First-principles data

Calculations on SrPdO3 in C2/m (+1% biaxial strain in the (010) plane) with r2SCAN yield an energy relative to the unstrained cell of 1.905 meV/atom and a mean in-plane stress, positive in tension of 2.217 GPa.

With PBEsol+DMFT, we obtain for PdNi$_{2}$Al in P4/mmm (under 7.5 GPa) a theoretical band gap of 0.00 eV.

With r2SCAN, we obtain for scandium dioxide (ScO$_{2}$) in P$\bar{1}$ a density of states within about 0.2 eV of the Fermi level of 0.317 states/eV per atom.

With PBEsol, we obtain for TiNbSn$_{2}$As$_{2}$ in P4mm (remark: without LO-TO splitting) a highest zone-center phonon of 282 cm⁻¹.

Calculations on Zr$_{3}$C in Immm with HSE06 yield a density of states within about 0.2 eV of the Fermi level of 0.640 states/eV per atom and a mean Fermi velocity of 3.638 10⁵ m/s.

With HSE06, we obtain for BaCaHgF$_{6}$ in Imm2 a theoretical smallest direct gap of 5.034 eV.

With HSEsol, we obtain for dinickel boride (Ni$_{2}$B) in C2/m a density of states within about 0.2 eV of the Fermi level of 0.297 states/eV per atom.

With PBEsol, we obtain for LaScCS in R3m (remark: without LO-TO splitting) a highest zone-center phonon of 469 cm⁻¹.

With PBEsol, we obtain for Cs$_{2}$HgPo$_{2}$ in C2/m a hole mass (harmonic mean over directions) of 0.509 m_e.

With r2SCAN, we obtain for Ag$_{2}$HgCl$_{2}$Br$_{2}$ in C2 (+1.12% shear deformation between [001] and [010]) a mean distance to the nearest neighbour of 2.580 Å, a shortest distance from Br to its first shell of neighbours of 2.609 Å and a longest distance from Br to its first shell of neighbours of 2.745 Å.

With PBEsol+SOC, we obtain for FeNi$_{2}$Te$_{3}$ in R$\bar{3}$c a magnetic moment of 0.36 μB per atom.

Calculations on ZrTi3Ge2 in I4mm with PET-OMAD-S (machine-learned potential) yield a shear modulus (Hill average) of 55.20 GPa, a Young's modulus (Hill average) of 143.8 GPa, an elastic constant C11 of 153.7 GPa, an elastic constant C12 of 117.7 GPa, an elastic constant C13 of 76.72 GPa and an elastic constant C33 of 248.4 GPa.

Calculations on KMg$_{2}$BO$_{3}$Br$_{2}$ in R32 with MS1 yield an electron effective mass of 0.47 electron masses.

With PBEsol, we obtain for SrCdSn2O6 in R3 a bulk modulus of 151 GPa.

With MACE-MPA-0 (machine-learned potential), we obtain for Nb$_{4}$PdAg in Cmmm (remark: without LO-TO splitting) a highest zone-center phonon of 194 cm⁻¹.

Calculations on GeSi$_{3}$ in P2/m ((010) biaxial strain, ε = -0.5%) with PBEsol (remark: doubtful: the gap is so narrow that the bands may be crossed or inverted) yield a theoretical smallest direct gap of 0.252 eV.

Calculations on Sr$_{2}$IrPtGe$_{6}$ in Amm2 with PET-MAD-S 1.6 (machine-learned potential) yield a formation energy of -0.62 eV per atom.

Calculations on Hf$_{2}$CO in I4$_{1}$/amd with PBEsol yield a volume of 11.9 Å³ per atom.

With EV93, we obtain for Al$_{2}$GeSe in I$\bar{4}$2d ((001) biaxial strain, ε = +2%) a theoretical band gap of 1.64 eV.

Calculations on BaCaMgTe$_{3}$ in Cmcm ((100) biaxial strain, ε = -3%) with HSEsol yield a theoretical smallest direct gap of 2.106 eV.

With LDA, we obtain for Sc$_{4}$As$_{3}$Se in Pm$\bar{3}$m a bulk modulus of 101 GPa.

Calculations on Mg$_{2}$Sc$_{2}$Si$_{2}$O in I4/mmm with r2SCAN yield a density of 2.768 g/cm³, a mean distance to the nearest neighbour of 2.390 Å, a lattice constant a of 4.215 Å, a lattice constant c of 14.23 Å and a mean distance from the Mg site to its first shell of neighbours of 2.534 Å.

With r2SCAN, we obtain for Pt$_{2}$SeS in Fmmm a bulk modulus of 130 GPa.

Calculations on Ga$_{5}$AlAs$_{4}$N$_{2}$ in P3m1 with WC yield a density of states within about 0.4 eV of the Fermi level of 0.090 states/eV per atom.

With r2SCAN+D3(BJ), we obtain for InAl$_{6}$N$_{7}$ in R3m (+0.5% [0001] uniaxial strain) a theoretical smallest direct gap of 1.732 eV.

With PBEsol, we obtain for HfTi$_{3}$Zr$_{4}$N$_{2}$ in Fmmm (remark: without LO-TO splitting) a highest zone-center phonon of 543 cm⁻¹.

Calculations on SrGaSn$_{3}$ in I4mm with PBEsol yield a lowest optical phonon at the zone centre (negative if imaginary) of 40.39 cm⁻¹.

With PBEsol, we obtain for Sc3ZrCu2 in P4/mmm (-1.2% biaxial strain in the (001) plane) a lowest optical phonon at the zone centre (negative if imaginary) of 93.80 cm⁻¹.

Calculations on CuAuBi$_{3}$ in P2$_{1}$/m with r2SCAN (remark: without LO-TO splitting) yield a highest zone-center phonon of 158 cm⁻¹.

Calculations on Mg$_{2}$SiGeAs$_{4}$ in I$\bar{4}$ with MACE-MPA-0 (machine-learned potential) yield a shear modulus (Hill average) of 22.13 GPa, a Young's modulus (Hill average) of 59.22 GPa, an elastic constant C11 of 93.42 GPa, an elastic constant C12 of 57.37 GPa, an elastic constant C13 of 52.55 GPa and an elastic constant C33 of 59.88 GPa.

With r2SCAN, we obtain for Hf3CN2 in I4/mmm a lattice constant a of 3.220 Å, a lattice constant c of 13.77 Å, a density of 13.39 g/cm³ and a mean distance to the nearest neighbour of 2.261 Å.

Calculations on Mg4SnSiO8 in P3m1 with HSE06+BSE yield a binding energy of the lowest direct exciton of 0.987 eV, an energy of the lowest bright exciton of 4.036 eV and a refractive index at 589 nm with excitons of 1.788.